Simulation summary

Hf4PtZn [C2/m] was studied in LDA, where its DOS within ~0.2 eV of E_F equals 0.638 states/eV per atom.
HfCrN2 [P4/mmm] was studied in SevenNet-l3i5 (machine-learned potential), where its arithmetic mean of the Voigt and Reuss shear moduli equals 74.00 GPa, its polycrystalline Young's modulus (Hill) equals 201.4 GPa, its C11 equals 331.1 GPa, its C12 equals 193.6 GPa, its C13 equals 170.1 GPa and its C33 equals 446.5 GPa.
Within PET-MAD-S 1.6+D3(BJ) (machine-learned potential), ZnHgSeTe [Pmm2] (biaxially strained by +4.5% in the (001) plane) is found to have an average volume per atom of 29.1 Å³/atom.
InPbSe2 [P4/mmm] was studied in r2SCAN, where its average volume per atom equals 27.6 Å³/atom.
Within r2SCAN, W4Mo3N7 [P-6m2] (biaxially strained by -2.4% in the (11-20) plane) is found to have a calculated electronic band gap of 0.00 eV.
Within WC, FePdNi2 [R3m] (ε_[0001] = -3%, uniaxial) is found to have a calculated electronic band gap of 0.00 eV.
Within PBE, In2Ga3Al3N8 [Pm] ([001], [010] shear strain component = +1.12%) (remark: doubtful: the differences between the cells may be largely numerical noise or rounding) is found to have a CBM effective mass of 0.17 m₀.
Within PBE, NbP [I41md] is found to have a wavenumber of the lowest-lying optical phonon at the Brillouin zone centre (negative if imaginary) of 179.4 cm⁻¹.